DD-PBE0 predicts that substitutional F at the O site in a-InGaZnO with In:Ga:Zn = 10:1:1 (remark: a learned potential made the glass; not checked against measurements) has a standard deviation σ of the site-resolved reaction energies for filling oxygen vacancies of charge +2 from ½F$_{2}$ to give defects of charge +1 with the Fermi level at the bottom of the conduction band of 0.30 eV.
r2SCAN predicts that the Cl_O defect in a-In-Zn-O (In/Zn = 1/2) (remark: a learned potential made the glass; not checked against measurements; the sites that gave a value needn't be typical) has a standard deviation σ of the site-resolved reaction energies for filling oxygen vacancies of charge 0 from ½Cl$_{2}$ to give defects of charge +1 with the Fermi level at the bottom of the conduction band of 0.45 eV and a standard deviation σ of the site-resolved reaction energies for filling oxygen vacancies of charge +2 from ½Cl$_{2}$ to give defects of charge +1 with the Fermi level at the bottom of the conduction band of 1.01 eV.
HSE06 (relaxed in HSE06) gives substitutional Cl at the O site in a-InGaZnO with In:Ga:Zn = 4:2:3 (remark: a learned potential made the glass; not checked against measurements) a standard deviation σ of the site-resolved reaction energies for filling oxygen vacancies of charge +2 from ½Cl$_{2}$ to give defects of charge +1 with the Fermi level at the bottom of the conduction band of 0.51 eV.